Simulation summary

formula	system	functional	remark	result
non-crystalline SiO₂ with 4.1 surface OH groups per square nanometer	reaction O-H* + Ru(PhEt)(Et-chd) → O-Ru(PhEt)(Et-chd·H)* (Ru(PhEt)(Et-chd) = (1-ethyl-1,4-cyclohexadiene)(ethylbenzene)ruthenium) at a full inhibitor layer of acetic acid (bound by AcOH + OH* → C2H3O2* + H2O; 3.4 per nm²), 1.45 nm² cell	rev-vdW-DF2//r2SCAN+rVV10	not checked against measurements; a spectator ligand has slipped on or left its metal; an unconfirmed saddle; one patch of a glass that a learned potential made; the slab has a lower form	transition-state energy (relative to the separated reactants) 2.09 eV; activation barrier (from the adsorbed state) 2.79 eV; shift of the transition-state energy by the inhibitor (inhibited less uninhibited surface, each at its best site) 2.73 eV
clean Mo(110)	reaction [C4H9S]* + Mo(C6H6)2 → [C4H9S]Mo(C6H6)* + C6H6 at a full inhibitor layer of butanethiol (bound by BuSH → C4H9S* + ½ H2; 5.9 per nm²), 1.54 nm² cell	optB88-vdW//r2SCAN+rVV10	not checked against measurements; a structure isn't fully relaxed; from a constrained structure, not a true saddle	transition-state energy (relative to the separated reactants) 6.59 eV; activation barrier (from the adsorbed state) 6.98 eV
clean W(110)	reaction MoCl5 → MoCl4* + Cl* at a full inhibitor layer of thiophene (bound by thiophene → C4H4S*; 2.7 per nm²), less one molecule per cell,, 1.48 nm² cell	optB88-vdW//r2SCAN+rVV10	not checked against measurements	transition-state energy (relative to the separated reactants) -3.96 eV; activation barrier (from the adsorbed state) 0.07 eV; shift of the transition-state energy by the inhibitor (inhibited less uninhibited surface, each at its best site) 2.04 eV; reaction energy (from the separated reactants to the adsorbed products) -5.11 eV
non-crystalline Al₂O₃ with 7.2 surface OH groups per square nanometer	reaction O-H* + MoCp2H2 → O-MoH2(C5H5)* + CpH (MoCp2H2 = bis(cyclopentadienyl)dihydridomolybdenum) at a full inhibitor layer of (dimethylamino)trimethylsilane (bound by SiMe3(NMe2) + H* → SiC3H9* + C2H7N; 2.7 per nm²), less one molecule per cell,, 1.11 nm² cell	optB88-vdW//r2SCAN+rVV10	not checked against measurements; one patch of a glass that a learned potential made; the slab has a lower form	transition-state energy (relative to the separated reactants) 1.06 eV; activation barrier (from the adsorbed state) 2.14 eV; shift of the transition-state energy by the inhibitor (inhibited less uninhibited surface, each at its best site) 0.74 eV; reaction energy (from the separated reactants to the adsorbed products) 0.15 eV; reaction energy (from the separated reactants to the separated products) 0.38 eV
bare Ru(0001)	reaction HfCp(NMe2)3 → Hf(C5H5)(NMe2)2* + NMe2* (HfCp(NMe2)3 = (cyclopentadienyl)tris(dimethylamido)hafnium) at a full inhibitor layer of butanethiol (bound by BuSH → C4H9S* + ½ H2; 5.7 per nm²), less one molecule per cell,, 1.57 nm² cell	optB88-vdW//r2SCAN+rVV10	not checked against measurements; from a constrained structure, not a true saddle	transition-state energy (relative to the separated reactants) 4.28 eV; activation barrier (from the adsorbed state) 5.21 eV; shift of the transition-state energy by the inhibitor (inhibited less uninhibited surface, each at its best site) 5.99 eV
clean Cu(111)	reaction [C4H10O3P]* + HfCl4 → Cl* + [C4H10O3P]HfCl3* at a full inhibitor layer of butylphosphonic acid (bound by BuPO3H2 → PC4H10O3* + ½ H2; 5.4 per nm²), 1.48 nm² cell	r2SCAN+rVV10	not checked against measurements; a higher saddle may lie on the way; an inhibitor lifts off the surface, over an unknown barrier; includes a rearrangement of the surface; the top may be a constrained point on the way into the layer	transition-state energy (relative to the separated reactants) 0.43 eV
borosilicate glass (Si₃₀B₈O₇₂ model, Si:B = 15:4)	reaction B-O + HF → B-F + H-O of one molecule with one B-O bond, lowest found in a search over such bonds	rev-vdW-DF2 on r2SCAN+rVV10 geometries	barely checked against measurements; the glass is a bond-switching model; probably about 0.2 eV too low, to judge by coupled cluster on molecules	transition-state energy (relative to the free gas and the empty glass) 0.34 eV
non-crystalline HfO₂ with 6.7 surface OH groups per square nanometer	reaction Hf(NEtMe)4 → HfC12H32N4(H)* (in which the surface's O-H bond parts, with what it took from the surface in brackets; Hf(NEtMe)4 = tetrakis(ethylmethylamido)hafnium) at a full inhibitor layer of bis(dimethylamino)dimethylsilane (bound by SiMe2(NMe2)2 + H* → SiC4H12N* + C2H7N; 1.7 per nm²), 1.19 nm² cell	optB88-vdW//r2SCAN+rVV10	not checked against measurements; one patch of a glass that a learned potential made	transition-state energy (relative to the separated reactants) -0.78 eV; activation barrier (from the adsorbed state) 0.55 eV; shift of the transition-state energy by the inhibitor (inhibited less uninhibited surface, each at its best site) 0.96 eV